Crystal & Case & Functional & Remark & Stable charge state at the a-InGa₃Zn₂O₈ VBM [e] & Equilibrium charge state at E_F = E_C in a-InGa₃Zn₂O₈ [e] \\
\hline
missing O atom with H added, near the boundary of amorphous Al₂O₃ on amorphous InGa₃Zn₂O₈ & in the amorphous Al₂O₃, 5.2 Å away from interface 1 & TASK & one site in one model; shallow levels aren't counted; the passivant doesn't stay bonded at the defect & 3 & 1 \\